- Pd2AgGe (space group P4/mmm): DFT-PBEsol atomic volume 15.1 Å^3/atom
- MgNb3Ir2NiIn2 (space group Amm2, #38), on the lattice of MgZr3Ir2NiIn2: SevenNet-0 (machine-learned potential) (remark: doubtful: it relaxed to a cell whose proportions differ from the given one's by over 8%) GH 10.53 GPa, Young's modulus (Voigt–Reuss–Hill average) 30.40 GPa, νH 0.443, polycrystalline longitudinal sound velocity 3.286 km/s, transverse acoustic velocity vT in polycrystalline form 1.052 km/s, θD from the mean sound velocity 133.8 K
- Rh6CoPt (space group Cmmm): DFT (r2SCAN) atomic volume 13.7 Å^3/atom
- Rb4PtAs2 (space group R-3m, #166), at 1.5 GPa: DFT (r2SCAN) near-Fermi-level density of states (DOS, window half-width ≈ 0.2 eV) 0.955 states/eV per atom
- NbPt6Zn (space group Cmmm, #65): DFT-PBEsol near-Fermi-level density of states (DOS, window half-width ≈ 0.4 eV) 0.480 states/eV per atom, energy difference ΔE with respect to the P4/mmm ordered configuration 22.91 meV atom⁻¹
- AgZn2AlSe4 (space group Pm, #6): DFT-PBEsol B0 60 GPa
- ScPt7 (space group Fm-3m): hybrid DFT (HSE06) (remark: doubtful) near-Fermi-level density of states (DOS, window half-width ≈ 0.2 eV) 0.773 states/eV per atom
- PbVS3 (space group Cmc2_1, #36): SevenNet-0 (machine-learned potential) formation enthalpy -0.63 eV/atom
- ZrSeTe (space group C2/m, #12): r2SCAN+D3(BJ) cell parameter a 14.48 Å, lattice constant b 3.890 Å, unit-cell parameter c 6.729 Å, density ρ 5.792 g cm⁻³, avg. NN distance rNN 2.754 Å, β (conventional cell) 115.7 °
- Co3PdNi4 (space group C2/m, #12), at 5 GPa: PBEsol+DMFT calculated band gap Eg 0.00 eV
- Ta4CoCu3Al4 (space group Amm2), at 15 GPa: DFT (r2SCAN) atomic volume 13.3 Å^3/atom
- Sr2SnO4 (space group P2_1/c, #14), -0.8% uniaxial strain along [010]: DFT-PBEsol electron band mass 0.38 m0
- TiNiAgAl (space group F-43m, #216): DFT (LDA) formation enthalpy -0.25 eV/atom
- Rb2TiWN4 (space group I-4, #82): DFT-PBEsol atomic volume 18.3 Å^3/atom
- PtSn (space group Pm-3m, #221): DFT-PBEsol near-Fermi-level density of states (DOS, window half-width ≈ 0.2 eV) 0.512 states/eV per atom, Fermi-surface average of vF 7.500 10⁵ m/s, GH 4.60 GPa, Young's modulus (Voigt–Reuss–Hill average) 13.66 GPa, ΔE (vs. P63/mmc phase) 357.2 meV atom⁻¹, νH 0.484
- ZrAgGe (space group I4/mmm, #139), on the lattice of ZrCuGe: DFT (r2SCAN) avg. NN distance rNN 2.613 Å, average Ag-site bond length (12 nearest neighbors) 2.785 Å